{"formula": "cubic yttrium(III) oxide", "sg": "No. 206", "case": "Sb substitutional on Y (Sb_Y), charge +1, spin 1/2, on the Y site with 6 O at a mean 2.28 Å, about C3 symmetry, nucleus: Y with 6 O at 2.27 to 2.31 Å, 5.3 Å from the atom with the most spin, mean of 3 alike", "xc": "DFT-HSE06", "remark": "this charge is never the stable one; the isotropic part lacks core polarization", "isotropic ⁸⁹Y hyperfine coupling a [MHz]": -1.22, "axial ⁸⁹Y hyperfine coupling b (A∥ = a + 2b) [MHz]": -0.05}